Relaxed structures from a DFT study of Ca on Ga's site next to interstitial Li in GaN (P63mc)

They can include metastable forms and reference structures, such as a clean host or a free molecule. Learned potentials proposed many of the starting structures, and made any amorphous part.

A periodic cell (CaGa149LiN150), relaxed in DD-r2SCAN (18.4% exact exchange):
301
Lattice="15.8551 0 0 -7.9275 13.7309 0 0 0 15.4707" pbc="T T T"
Ga -0.013 1.847 0.005
Ga 6.358 1.848 0.005
Ga 9.515 1.83 0.001
Ga 12.68 1.829 0.001
Ga -1.578 4.558 0.005
Ga 1.58 4.574 -0.001
Ga 4.744 4.559 0.004
Ga 7.921 4.572 -0.001
Ga 11.106 4.571 0.002
Ga 3.148 7.322 0.004
Ga 9.529 7.277 0.033
Ga 1.608 10.075 0.005
Ga 4.749 10.067 -0.001
Ga 7.895 10.107 0.033
Ga 3.171 12.818 0.001
Ga 6.34 12.825 0.002
Ga 6.255 7.273 0.066
N -0.005 1.834 1.95
N 3.17 1.831 1.942
N 6.348 1.838 1.948
N 9.514 1.833 1.944
N 12.683 1.83 1.945
N -1.586 4.572 1.95
N 1.584 4.577 1.945
N 4.755 4.576 1.948
N 7.926 4.582 1.942
N 11.098 4.578 1.947
N -3.166 7.32 1.949
N 0 7.323 1.942
N 3.169 7.323 1.948
N -1.578 10.068 1.946
N 1.594 10.071 1.948
N 4.759 10.067 1.942
N -6.343 12.822 1.949
N -3.169 12.823 1.946
N 0.002 12.817 1.942
N 3.173 12.816 1.944
N 6.342 12.816 1.947
N 6.332 7.318 1.975
N 9.511 7.319 1.962
N 7.923 10.07 1.962
N -4.756 10.07 2.182
Ga 1.584 0.918 2.581
Ga 4.758 0.917 2.577
Ga 7.928 0.915 2.577
Ga 11.099 0.916 2.578
Ga 14.268 0.917 2.58
Ga -0.001 3.662 2.583
Ga 3.167 3.657 2.579
Ga 6.342 3.663 2.583
Ga 9.514 3.663 2.578
Ga 12.684 3.66 2.58
Ga -1.584 6.406 2.581
Ga 1.579 6.407 2.579
Ga 4.739 6.398 2.6
Ga 7.93 6.403 2.597
Ga 11.109 6.41 2.589
Ga -3.163 9.153 2.618
Ga 0.002 9.155 2.577
Ga 3.172 9.154 2.583
Ga 6.339 9.159 2.597
Ga 9.515 9.156 2.632
Ga -4.754 11.908 2.618
Ga -1.589 11.898 2.573
Ga 1.585 11.902 2.577
Ga 4.757 11.901 2.578
Ga 7.934 11.909 2.589
N 1.582 0.921 4.526
N 4.758 0.922 4.523
N 7.929 0.916 4.52
N 11.099 0.916 4.521
N 14.268 0.916 4.524
N 0 3.662 4.526
N 3.17 3.663 4.523
N 6.341 3.665 4.526
N 9.511 3.662 4.523
N 12.683 3.66 4.524
N -1.583 6.403 4.526
N 1.586 6.407 4.523
N 4.753 6.406 4.535
N 7.924 6.405 4.535
N 11.098 6.409 4.534
N 0.006 9.153 4.523
N 3.173 9.153 4.526
N 6.337 9.153 4.535
N -1.585 11.901 4.524
N 1.587 11.901 4.52
N 4.756 11.899 4.523
N 7.928 11.9 4.534
N -3.149 9.141 4.566
N 9.49 9.141 4.574
N -4.757 11.927 4.566
Ga -4.754 10.071 5.137
Ga -0.002 1.833 5.157
Ga 3.17 1.831 5.155
Ga 6.343 1.831 5.153
Ga 9.513 1.83 5.153
Ga 12.683 1.831 5.156
Ga -1.585 4.575 5.157
Ga 1.585 4.577 5.158
Ga 4.753 4.574 5.161
Ga 7.927 4.574 5.162
Ga 11.099 4.576 5.156
Ga -3.165 7.318 5.172
Ga 0 7.323 5.155
Ga 3.166 7.323 5.161
Ga 6.339 7.322 5.165
Ga 9.511 7.317 5.179
Ga -1.577 10.071 5.166
Ga 1.586 10.071 5.153
Ga 4.753 10.071 5.162
Ga 7.921 10.071 5.179
Ga -6.344 12.824 5.172
Ga -3.166 12.823 5.166
Ga -0.001 12.816 5.151
Ga 3.17 12.817 5.153
Ga 6.341 12.817 5.156
N -0.003 1.832 7.101
N 3.17 1.833 7.099
N 6.343 1.83 7.096
N 9.513 1.829 7.097
N 12.683 1.831 7.1
N -1.586 4.575 7.101
N 1.585 4.577 7.102
N 4.754 4.577 7.104
N 7.927 4.574 7.106
N 11.099 4.573 7.099
N -3.17 7.317 7.114
N 0.001 7.322 7.099
N 3.17 7.321 7.104
N 6.34 7.322 7.11
N 9.51 7.318 7.122
N -4.757 10.07 7.1
N -1.58 10.071 7.109
N 1.585 10.071 7.096
N 4.753 10.071 7.106
N 7.922 10.07 7.122
N -6.347 12.82 7.114
N -3.167 12.82 7.109
N 0.003 12.818 7.095
N 3.169 12.817 7.097
N 6.339 12.818 7.099
Ga 1.584 0.921 7.734
Ga 4.755 0.919 7.731
Ga 7.927 0.914 7.73
Ga 11.098 0.916 7.731
Ga 14.269 0.917 7.733
Ga -0.001 3.661 7.734
Ga 3.168 3.661 7.736
Ga 6.337 3.657 7.729
Ga 9.517 3.657 7.728
Ga 12.685 3.66 7.733
Ga -1.582 6.405 7.734
Ga 1.583 6.406 7.736
Ga 4.753 6.406 7.739
Ga 7.924 6.404 7.739
Ga 11.1 6.401 7.736
Ga -3.172 9.156 7.73
Ga 0.002 9.152 7.731
Ga 3.164 9.153 7.729
Ga 6.337 9.153 7.739
Ga 9.519 9.158 7.738
Ga -4.756 11.899 7.73
Ga -1.581 11.903 7.73
Ga 1.584 11.901 7.73
Ga 4.754 11.906 7.728
Ga 7.922 11.905 7.736
N 1.584 0.923 9.675
N 4.754 0.922 9.671
N 7.928 0.915 9.675
N 11.099 0.916 9.675
N 14.268 0.916 9.678
N 0 3.662 9.677
N 3.169 3.663 9.681
N 6.334 3.655 9.671
N 9.519 3.654 9.671
N 12.684 3.661 9.678
N -1.58 6.404 9.675
N 1.585 6.407 9.681
N 4.756 6.408 9.687
N 7.921 6.399 9.688
N 11.096 6.4 9.676
N 0.004 9.149 9.671
N -3.169 9.154 9.679
N 3.161 9.151 9.671
N 6.33 9.153 9.688
N 9.517 9.157 9.694
N -4.756 11.902 9.679
N -1.579 11.904 9.667
N 1.585 11.901 9.675
N 4.753 11.91 9.671
N 7.919 11.903 9.676
Ga -0.001 1.833 10.311
Ga 3.17 1.83 10.314
Ga 6.34 1.825 10.308
Ga 9.513 1.825 10.309
Ga 12.684 1.831 10.311
Ga -1.585 4.576 10.311
Ga 1.583 4.576 10.313
Ga 4.754 4.574 10.312
Ga 7.926 4.551 10.281
Ga 11.1 4.573 10.313
Ga -3.169 7.316 10.298
Ga -0.001 7.323 10.314
Ga 3.167 7.323 10.312
Ga 6.339 7.322 10.314
Ga 9.515 7.316 10.299
Ga -4.742 10.078 10.321
Ga -1.576 10.074 10.296
Ga 1.579 10.071 10.308
Ga 4.733 10.082 10.281
Ga 7.922 10.076 10.299
Ga -6.348 12.822 10.298
Ga -3.163 12.822 10.296
Ga 0 12.816 10.312
Ga 3.166 12.819 10.309
Ga 6.339 12.82 10.313
N 6.343 1.825 12.25
N 7.926 4.508 12.226
N -3.172 7.299 12.23
N 9.496 7.303 12.247
N -1.559 10.082 12.226
N 1.58 10.074 12.25
N 4.696 10.103 12.226
N 7.901 10.066 12.247
N -6.364 12.828 12.23
N -3.147 12.833 12.226
N -0.006 1.834 12.253
N 3.17 1.831 12.257
N 9.515 1.821 12.253
N 12.682 1.83 12.256
N -1.586 4.571 12.253
N 1.585 4.577 12.257
N 4.759 4.579 12.259
N 11.095 4.572 12.258
N -0.001 7.324 12.257
N 3.173 7.325 12.259
N 6.359 7.333 12.281
N -4.725 10.088 12.289
N 0.003 12.818 12.255
N 3.163 12.823 12.253
N 6.336 12.816 12.258
Ga 7.933 6.29 12.809
Ga 6.242 9.219 12.809
Ga 9.544 9.172 12.827
Ga 1.579 0.921 12.893
Ga 4.759 0.916 12.895
Ga 7.927 0.912 12.891
Ga 11.099 0.916 12.891
Ga 14.27 0.92 12.891
Ga 6.327 3.637 12.892
Ga 9.527 3.637 12.891
Ga -0.002 3.661 12.892
Ga 3.166 3.66 12.892
Ga 12.687 3.66 12.891
Ga -1.584 6.4 12.893
Ga 1.581 6.405 12.892
Ga 4.753 6.406 12.898
Ga 11.103 6.406 12.89
Ga -3.106 9.126 12.874
Ga 0.002 9.156 12.895
Ga 3.142 9.153 12.892
Ga -1.586 11.9 12.887
Ga 1.581 11.902 12.891
Ga 4.742 11.926 12.891
Ga 7.928 11.906 12.89
Ga -4.749 11.972 12.874
Li 7.796 8.163 14.056
N -2.93 9.018 14.745
N 9.273 9.016 14.736
N -4.755 12.178 14.745
N 7.934 0.92 14.835
N 11.098 0.916 14.835
N 14.263 0.919 14.836
N 1.557 0.97 14.833
N 4.785 0.972 14.834
N -0.001 3.662 14.834
N 3.165 3.664 14.834
N 6.342 3.673 14.833
N 9.511 3.666 14.835
N 12.683 3.655 14.836
N -1.552 6.357 14.833
N 1.584 6.402 14.834
N 4.722 6.388 14.842
N 7.887 6.397 14.81
N 11.111 6.402 14.839
N 3.181 9.149 14.833
N 6.312 9.125 14.81
N 0.063 9.151 14.834
N -1.583 11.902 14.834
N 1.592 11.904 14.835
N 4.759 11.897 14.835
N 7.929 11.915 14.839
Ca -4.746 10.076 15.42
Ga 3.17 1.833 15.464
Ga -3.116 7.295 15.466
Ga 0.001 7.322 15.464
Ga -1.534 10.051 15.461
Ga -0.001 12.816 15.468
Ga -6.339 12.878 15.466
Ga -3.161 12.87 15.461

A periodic cell (CaGa149LiN150, charge +1, net moment 1 μB), relaxed in r2SCAN:
301
Lattice="15.919 0 0 -7.9595 13.7863 0 0 0 15.5531" pbc="T T T"
Ga 3.188 1.836 0.043
Ga -1.597 4.598 0.003
Ga 7.963 4.6 0
Ga 11.142 4.598 0
Ga -3.187 7.353 0
Ga 6.369 7.355 -0.001
Ga 9.55 7.353 0
Ga -4.778 10.104 0
Ga 7.958 10.107 -0.001
N -0.019 1.847 1.947
N 9.566 1.843 1.943
N 12.727 1.845 1.944
N 6.419 1.853 1.912
N 1.575 4.607 1.947
N 4.787 4.604 1.945
N -0.01 7.356 1.944
N -1.59 10.095 1.943
N 1.593 10.107 1.95
N -3.171 12.815 1.912
N -6.37 12.852 1.945
N 0.006 12.864 1.947
N 3.186 12.867 1.95
N -1.598 4.598 1.959
N 7.962 4.598 1.955
N 11.141 4.599 1.954
N -3.188 7.352 1.954
N 3.188 7.356 1.95
N 6.37 7.356 1.951
N 9.55 7.353 1.953
N -4.777 10.106 1.955
N 4.776 10.109 1.95
N 7.958 10.106 1.951
N 6.367 12.862 1.95
N 3.211 1.822 2.059
Ga 4.879 0.859 2.475
Ga 1.537 0.891 2.597
Ga 7.99 0.915 2.576
Ga 11.146 0.918 2.585
Ga 14.303 0.912 2.569
Ga -0.008 3.681 2.593
Ga 3.18 3.737 2.597
Ga 6.371 3.68 2.583
Ga 9.553 3.679 2.589
Ga 12.729 3.679 2.591
Ga -1.598 6.437 2.591
Ga 4.782 6.443 2.593
Ga 7.959 6.437 2.591
Ga 11.14 6.435 2.59
Ga 1.586 6.458 2.569
Ga -3.185 9.188 2.589
Ga 0.002 9.189 2.585
Ga 3.187 9.194 2.589
Ga 6.367 9.191 2.591
Ga 9.548 9.189 2.591
Ga -4.778 11.943 2.583
Ga -1.573 11.923 2.576
Ga 1.6 11.943 2.586
Ga 4.774 11.943 2.589
Ga 7.955 11.938 2.593
N 5.212 0.667 4.386
N 1.391 0.851 4.518
N 8.039 0.901 4.532
N 11.137 0.913 4.539
N 14.229 0.893 4.523
N 6.35 3.668 4.547
N 9.547 3.681 4.546
N 12.725 3.681 4.548
N 3.142 3.884 4.518
N -1.601 6.44 4.548
N 7.957 6.436 4.546
N 11.137 6.437 4.544
N 1.565 6.531 4.523
N 4.789 6.469 4.546
N -3.19 9.192 4.546
N 0.002 9.199 4.539
N 3.187 9.202 4.542
N 6.364 9.192 4.544
N 9.548 9.191 4.546
N -1.537 11.888 4.532
N 1.605 11.94 4.54
N 4.767 11.94 4.542
N 7.936 11.918 4.546
N -4.777 11.967 4.547
N -0.006 3.68 4.563
Ca 3.392 1.718 4.924
Ga -0.137 1.793 5.122
Ga 1.562 4.736 5.122
Ga 6.496 1.846 5.2
Ga 12.696 1.848 5.191
Ga 9.586 1.852 5.195
Ga -1.607 4.604 5.19
Ga 4.762 4.641 5.194
Ga 7.956 4.604 5.184
Ga 11.135 4.606 5.186
Ga -3.197 7.354 5.186
Ga -0.029 7.381 5.191
Ga 3.192 7.376 5.182
Ga 6.375 7.366 5.189
Ga 9.549 7.354 5.186
Ga -4.786 10.108 5.184
Ga -1.587 10.073 5.195
Ga 1.595 10.109 5.184
Ga 4.776 10.109 5.186
Ga 7.951 10.096 5.189
Ga -3.126 12.751 5.2
Ga 6.351 12.848 5.182
Ga -6.415 12.856 5.194
Ga 0.024 12.853 5.183
Ga 3.186 12.864 5.184
Li 1.639 2.729 6.343
N 6.363 1.84 7.138
N 9.552 1.841 7.143
N 12.735 1.844 7.142
N 0.02 1.86 7.125
N -1.616 4.609 7.145
N 1.582 4.566 7.125
N 7.958 4.597 7.136
N 11.135 4.6 7.138
N -0.005 7.349 7.142
N 3.178 7.346 7.137
N -3.192 7.357 7.138
N 6.369 7.358 7.142
N 9.548 7.354 7.138
N -4.778 10.109 7.136
N -1.594 10.107 7.143
N 1.589 10.109 7.136
N 4.774 10.111 7.139
N 7.955 10.105 7.142
N -3.187 12.87 7.138
N -0.001 12.867 7.134
N 3.183 12.869 7.136
N 6.37 12.875 7.137
N 3.141 1.863 7.237
N 4.789 4.61 7.151
N -6.374 12.848 7.151
Ga 4.75 0.933 7.793
Ga 7.962 0.915 7.787
Ga 11.144 0.917 7.785
Ga 14.331 0.926 7.778
Ga -0.06 3.71 7.831
Ga 6.375 3.683 7.786
Ga 9.548 3.68 7.781
Ga 12.716 3.681 7.785
Ga -1.606 6.447 7.785
Ga 1.588 6.426 7.778
Ga 4.781 6.448 7.787
Ga 7.958 6.437 7.78
Ga 11.137 6.437 7.781
Ga -3.189 9.191 7.781
Ga 0.002 9.19 7.785
Ga 3.181 9.19 7.778
Ga 6.365 9.192 7.783
Ga 9.547 9.19 7.78
Ga -4.778 11.938 7.786
Ga -1.588 11.948 7.787
Ga 1.594 11.947 7.777
Ga 7.949 11.936 7.787
Ga 4.775 11.95 7.778
Ga 1.594 0.857 7.856
Ga 3.238 3.705 7.856
N 4.777 0.918 9.743
N 7.958 0.92 9.733
N 11.143 0.919 9.732
N 14.329 0.924 9.729
N 6.365 3.676 9.738
N 9.549 3.678 9.731
N 12.731 3.678 9.735
N -1.596 6.436 9.735
N 1.588 6.43 9.729
N 4.775 6.437 9.738
N 7.958 6.435 9.731
N 11.141 6.435 9.732
N -3.187 9.191 9.731
N -0.001 9.19 9.732
N 3.182 9.19 9.729
N 6.365 9.192 9.733
N 9.549 9.192 9.731
N -4.777 11.95 9.738
N -1.594 11.948 9.733
N 1.592 11.948 9.727
N 4.775 11.95 9.729
N 7.956 11.946 9.738
N 1.578 0.908 9.783
N -0.007 3.68 9.759
N 3.186 3.693 9.783
Ga -0.01 1.837 10.398
Ga 3.183 1.838 10.384
Ga 6.367 1.838 10.379
Ga 9.552 1.841 10.369
Ga 12.733 1.84 10.372
Ga -1.606 4.603 10.387
Ga 1.588 4.604 10.398
Ga 4.785 4.607 10.398
Ga 7.96 4.598 10.372
Ga 11.138 4.599 10.374
Ga -3.189 7.355 10.374
Ga -0.003 7.353 10.372
Ga 3.181 7.354 10.372
Ga 6.368 7.356 10.374
Ga 9.549 7.354 10.372
Ga -4.778 10.107 10.372
Ga -1.594 10.107 10.369
Ga 1.592 10.11 10.369
Ga 4.774 10.111 10.37
Ga 7.956 10.107 10.374
Ga -6.374 12.853 10.397
Ga -3.184 12.867 10.379
Ga 0.002 12.866 10.369
Ga 3.183 12.866 10.369
Ga 6.365 12.868 10.372
N -0.001 1.839 12.344
N 3.184 1.838 12.338
N 6.367 1.838 12.332
N 9.553 1.84 12.319
N 12.736 1.839 12.323
N -1.596 4.598 12.331
N 1.591 4.595 12.344
N 4.775 4.597 12.343
N 7.961 4.598 12.321
N 11.142 4.597 12.324
N -3.186 7.353 12.324
N -0.001 7.351 12.323
N 3.182 7.353 12.323
N 6.367 7.353 12.325
N 9.55 7.353 12.323
N -4.777 10.107 12.321
N -1.593 10.107 12.319
N 1.592 10.11 12.32
N 4.775 10.11 12.321
N 7.958 10.109 12.325
N -6.37 12.866 12.343
N -3.184 12.868 12.332
N 0.003 12.865 12.317
N 3.184 12.867 12.32
N 6.366 12.868 12.323
Ga 1.595 0.92 12.98
Ga 4.774 0.92 12.972
Ga 7.965 0.916 12.952
Ga 11.144 0.918 12.956
Ga 14.322 0.917 12.967
Ga -0.006 3.68 12.972
Ga 3.184 3.673 12.98
Ga 6.373 3.681 12.961
Ga 9.551 3.678 12.96
Ga 12.731 3.677 12.964
Ga -1.595 6.437 12.964
Ga 1.591 6.438 12.967
Ga 4.776 6.44 12.966
Ga 7.959 6.435 12.963
Ga 11.141 6.435 12.963
Ga -3.186 9.19 12.96
Ga 0.001 9.191 12.956
Ga 3.184 9.192 12.959
Ga 6.366 9.191 12.962
Ga 9.55 9.19 12.963
Ga -4.777 11.941 12.961
Ga -1.587 11.944 12.952
Ga 1.594 11.946 12.958
Ga 4.774 11.947 12.959
Ga 7.954 11.945 12.966
N 1.599 0.923 14.942
N 4.777 0.918 14.936
N 7.972 0.913 14.902
N 11.145 0.917 14.908
N 14.324 0.917 14.918
N -0.006 3.679 14.92
N 3.183 3.667 14.942
N 6.372 3.684 14.908
N 9.551 3.678 14.913
N 12.733 3.678 14.916
N -1.595 6.434 14.916
N 1.592 6.437 14.918
N 4.776 6.437 14.916
N 7.959 6.435 14.915
N 11.141 6.434 14.915
N -3.186 9.19 14.913
N 0.002 9.19 14.908
N 3.184 9.191 14.912
N 6.367 9.191 14.913
N 9.55 9.19 14.915
N -4.78 11.94 14.908
N -1.581 11.94 14.902
N 1.595 11.946 14.911
N 4.775 11.947 14.912
N 7.956 11.946 14.916
Ga -0.008 1.842 15.55
Ga 6.391 1.847 15.519
Ga 9.559 1.84 15.543
Ga 12.731 1.841 15.546
Ga 1.584 4.6 15.55
Ga 4.782 4.601 15.549
Ga -0.005 7.354 15.546
Ga -1.59 10.102 15.543
Ga 1.593 10.108 15.548
Ga -3.18 12.842 15.519
Ga -6.369 12.859 15.549
Ga 0.005 12.864 15.543
Ga 3.186 12.866 15.548
Ga 3.186 7.356 15.55
Ga 4.776 10.109 15.55
Ga 6.366 12.863 15.55

A periodic cell (CaGa149LiN150), relaxed in r2SCAN:
301
Lattice="15.919 0 0 -7.9595 13.7863 0 0 0 15.5531" pbc="T T T"
Ga 9.553 1.838 0.002
Ga 12.732 1.837 0.002
Ga -0.013 1.855 0.006
Ga 6.383 1.855 0.006
Ga -1.585 4.576 0.006
Ga 1.587 4.593 0
Ga 4.763 4.577 0.005
Ga 7.953 4.591 0
Ga 11.15 4.59 0.003
Ga 9.57 7.307 0.035
Ga 3.161 7.351 0.005
Ga 1.614 10.116 0.006
Ga 4.768 10.107 0
Ga 7.929 10.149 0.035
Ga 3.184 12.87 0.002
Ga 6.366 12.877 0.003
Ga 6.278 7.301 0.069
N -0.005 1.841 1.959
N 3.183 1.839 1.952
N 6.373 1.845 1.958
N 9.553 1.84 1.953
N 12.734 1.838 1.954
N -1.592 4.591 1.959
N 1.59 4.595 1.955
N 4.774 4.594 1.958
N 7.958 4.6 1.951
N 11.143 4.596 1.956
N -3.179 7.35 1.958
N 6.357 7.347 1.985
N 9.55 7.349 1.972
N 0 7.353 1.952
N 3.181 7.353 1.958
N -1.585 10.109 1.955
N 1.6 10.112 1.958
N 4.778 10.108 1.951
N 7.955 10.111 1.972
N -6.368 12.873 1.958
N -3.182 12.874 1.955
N 0.002 12.869 1.952
N 3.186 12.868 1.953
N 6.368 12.867 1.956
N -4.775 10.111 2.19
Ga 1.591 0.922 2.595
Ga 4.777 0.921 2.592
Ga 7.96 0.918 2.591
Ga 11.144 0.92 2.592
Ga 14.326 0.921 2.595
Ga -0.001 3.676 2.598
Ga 3.179 3.672 2.594
Ga 6.367 3.677 2.598
Ga 9.552 3.677 2.593
Ga 12.736 3.675 2.595
Ga -1.591 6.432 2.595
Ga 1.585 6.432 2.594
Ga 4.758 6.424 2.615
Ga 7.962 6.429 2.611
Ga 11.154 6.435 2.603
Ga -3.177 9.19 2.632
Ga 0.002 9.192 2.592
Ga 3.184 9.191 2.598
Ga 6.364 9.197 2.611
Ga 9.555 9.193 2.646
Ga -1.596 11.946 2.588
Ga 1.591 11.95 2.591
Ga 4.777 11.949 2.593
Ga -4.773 11.955 2.632
Ga 7.966 11.957 2.603
N 1.589 0.924 4.549
N 4.777 0.925 4.546
N 7.961 0.92 4.543
N 11.143 0.92 4.544
N 14.325 0.92 4.547
N 0 3.677 4.549
N 3.182 3.677 4.546
N 6.367 3.679 4.549
N 9.55 3.677 4.546
N 12.735 3.675 4.547
N -1.589 6.429 4.549
N 1.592 6.433 4.546
N 0.006 9.19 4.546
N 3.186 9.189 4.549
N -1.592 11.948 4.547
N 1.593 11.949 4.543
N 4.775 11.947 4.546
N 4.772 6.432 4.558
N 7.956 6.43 4.558
N 11.143 6.435 4.557
N -3.162 9.178 4.589
N 6.363 9.19 4.558
N 9.529 9.178 4.597
N 7.96 11.948 4.557
N -4.776 11.974 4.589
Ga -0.002 1.84 5.185
Ga 3.183 1.839 5.184
Ga 6.369 1.838 5.181
Ga 9.551 1.837 5.181
Ga 12.734 1.838 5.185
Ga -1.592 4.594 5.185
Ga 1.591 4.595 5.186
Ga 4.772 4.592 5.19
Ga 7.959 4.592 5.19
Ga 11.144 4.595 5.184
Ga -3.178 7.347 5.201
Ga 9.549 7.347 5.207
Ga 0 7.353 5.184
Ga 3.179 7.352 5.19
Ga 6.365 7.352 5.193
Ga -4.773 10.112 5.166
Ga -1.583 10.111 5.195
Ga 1.592 10.112 5.181
Ga 4.772 10.112 5.19
Ga 7.953 10.112 5.207
Ga -6.37 12.876 5.201
Ga -3.179 12.875 5.195
Ga -0.001 12.867 5.179
Ga 3.182 12.868 5.181
Ga 6.367 12.869 5.184
N -0.002 1.84 7.138
N 3.183 1.841 7.136
N 6.369 1.838 7.133
N 9.551 1.836 7.133
N 12.734 1.838 7.137
N -1.592 4.593 7.138
N 1.591 4.596 7.139
N 4.773 4.596 7.141
N 7.959 4.593 7.143
N 11.144 4.592 7.135
N 0.001 7.351 7.136
N 3.182 7.351 7.141
N 6.365 7.352 7.146
N -4.776 10.11 7.137
N -1.587 10.112 7.146
N 1.592 10.112 7.133
N 4.773 10.111 7.143
N -3.18 12.871 7.146
N 0.003 12.869 7.132
N 3.182 12.869 7.133
N 6.364 12.87 7.135
N -3.183 7.347 7.151
N 9.549 7.348 7.158
N 7.954 10.111 7.158
N -6.373 12.871 7.151
Ga 1.591 0.924 7.777
Ga 4.775 0.922 7.773
Ga 7.959 0.918 7.772
Ga 11.143 0.919 7.773
Ga 14.326 0.921 7.775
Ga -0.001 3.676 7.776
Ga 3.181 3.675 7.778
Ga 6.363 3.672 7.77
Ga 9.555 3.672 7.769
Ga 12.736 3.675 7.775
Ga -1.588 6.431 7.777
Ga 1.589 6.432 7.778
Ga 4.773 6.432 7.78
Ga 7.956 6.43 7.781
Ga 11.145 6.427 7.778
Ga -3.185 9.193 7.773
Ga 0.002 9.189 7.773
Ga 3.177 9.19 7.77
Ga 6.362 9.19 7.781
Ga 9.557 9.195 7.78
Ga -4.775 11.947 7.773
Ga 1.591 11.949 7.772
Ga -1.587 11.951 7.773
Ga 4.773 11.954 7.769
Ga 7.954 11.953 7.778
N 1.591 0.926 9.726
N 4.773 0.926 9.722
N 7.96 0.919 9.725
N 11.144 0.92 9.726
N 14.326 0.92 9.728
N 0 3.677 9.728
N 3.182 3.677 9.731
N 6.359 3.67 9.721
N 9.557 3.669 9.721
N 12.735 3.675 9.728
N -1.587 6.429 9.726
N 1.592 6.432 9.731
N 4.775 6.434 9.737
N 7.953 6.425 9.738
N 11.141 6.426 9.727
N -3.182 9.191 9.73
N 0.004 9.186 9.722
N 3.174 9.187 9.722
N 6.356 9.19 9.738
N 9.555 9.194 9.744
N 1.592 11.949 9.725
N -4.776 11.951 9.73
N -1.586 11.952 9.718
N 4.772 11.958 9.721
N 7.952 11.951 9.727
Ga 7.958 4.57 10.336
Ga 4.753 10.122 10.336
Ga -0.001 1.84 10.367
Ga 3.183 1.838 10.37
Ga 6.365 1.833 10.364
Ga 9.552 1.832 10.364
Ga 12.735 1.838 10.367
Ga -1.591 4.594 10.367
Ga 1.589 4.595 10.369
Ga 4.773 4.592 10.368
Ga 11.145 4.591 10.368
Ga -3.181 7.345 10.355
Ga 9.554 7.345 10.354
Ga -0.001 7.353 10.37
Ga 3.179 7.353 10.368
Ga 6.365 7.352 10.37
Ga -4.762 10.118 10.377
Ga -1.583 10.115 10.352
Ga 1.585 10.112 10.364
Ga 7.954 10.116 10.354
Ga -6.373 12.874 10.355
Ga -3.176 12.873 10.352
Ga 0 12.868 10.367
Ga 3.179 12.871 10.364
Ga 6.364 12.871 10.368
N -0.006 1.842 12.317
N 3.183 1.838 12.322
N 6.369 1.832 12.314
N 9.553 1.828 12.317
N 12.733 1.837 12.32
N 7.958 4.526 12.29
N -1.592 4.59 12.317
N 1.591 4.595 12.321
N 4.778 4.597 12.323
N 11.14 4.59 12.323
N -3.184 7.328 12.295
N 9.536 7.333 12.311
N -0.001 7.353 12.322
N 3.186 7.354 12.323
N 6.384 7.362 12.345
N -1.566 10.123 12.291
N 1.587 10.115 12.314
N 4.714 10.144 12.29
N 7.934 10.107 12.311
N -6.389 12.88 12.295
N -3.16 12.884 12.291
N 0.003 12.87 12.319
N 3.176 12.875 12.317
N 6.361 12.868 12.323
N -4.743 10.129 12.353
Ga 7.966 6.314 12.878
Ga -3.118 9.162 12.945
Ga 9.583 9.21 12.897
Ga 6.267 9.257 12.878
Ga -4.768 12.02 12.945
Ga 1.585 0.925 12.963
Ga 4.778 0.92 12.964
Ga 7.959 0.915 12.96
Ga 11.143 0.92 12.96
Ga 14.327 0.923 12.961
Ga -0.002 3.676 12.962
Ga 3.179 3.674 12.962
Ga 6.352 3.652 12.962
Ga 9.566 3.652 12.961
Ga 12.739 3.675 12.961
Ga -1.591 6.425 12.963
Ga 1.588 6.431 12.962
Ga 4.772 6.432 12.967
Ga 11.148 6.432 12.959
Ga 0.002 9.193 12.964
Ga 3.155 9.19 12.962
Ga -1.592 11.948 12.956
Ga 1.588 11.95 12.96
Ga 4.761 11.974 12.961
Ga 7.96 11.954 12.959
Li 7.827 8.196 14.137
N -2.944 9.056 14.824
N 9.314 9.054 14.816
N -4.773 12.224 14.824
N 7.965 0.923 14.913
N 11.143 0.919 14.913
N 14.321 0.923 14.914
N 1.564 0.974 14.911
N 4.805 0.976 14.913
N 0 3.677 14.912
N 3.177 3.679 14.912
N 6.368 3.688 14.911
N 9.549 3.681 14.913
N 12.735 3.67 14.914
N -1.559 6.383 14.911
N 1.59 6.428 14.912
N 4.74 6.413 14.919
N 7.92 6.423 14.889
N 11.157 6.428 14.916
N 0.063 9.188 14.913
N 3.193 9.186 14.911
N 6.338 9.163 14.889
N -1.59 11.95 14.912
N 4.778 11.945 14.913
N 1.598 11.952 14.913
N 7.961 11.963 14.916
Ga 3.182 1.84 15.547
Ga -3.128 7.326 15.549
Ga 0.001 7.351 15.547
Ca -4.765 10.117 15.505
Ga -1.541 10.092 15.544
Ga -6.363 12.929 15.549
Ga -3.174 12.921 15.544
Ga -0.001 12.867 15.551
